Simulation summary

At the r2SCAN+rVV10 shifted to the HSE06 gap level, RaHI (P4/nmm) shows an ordinary refractive index at 589 nm of 2.09 and a refractive index nc at 589 nm of 2.08.

At the DFT-r2SCAN level, Ni7Si8 (P2/m) shows an avg. Bader vol. (Ni) of 11.7 Å3 and an avg. Bader vol. (Si) of 12.7 Å3.

At the DFT-r2SCAN level, ZnReF6 (R-3) shows a shortest Re–F bond length of 1.96 angstrom and a shortest Zn–F bond length of 2.02 angstrom.

At the r2SCAN+rVV10 level, RbGeVTe3 (No. 11) shows a site-resolved magnetic moment (V) of 2.08 μ_B.